Computed values

CaLaSeS (R3m, #160) by r2SCAN+rVV10 -> cell volume per atom 25.4 Å^3/atom
Ti4Ga2AlGe5 (I-4m2, #119) by r2SCAN -> cell volume per atom 15.9 Å^3/atom